Simulation summary

Q: What does DFT-r2SCAN give for Nb2Pd [I4/mcm]?
A: The atomic volume is 17 Å^3/atom.

Task: estimate the DFT-PBEsol result for AgBa₂IrS₄ [#38] (2/2 superlattice).
Answer: atomic volume 25 Å^3/atom